Calculated properties

| Compound | Symmetry | Method | Lead of parallel spins over the best other order [meV per magnetic atom] |
|---|---|---|---|
| MnCoSi₂N₄ | P222₁ | r²SCAN | -295 |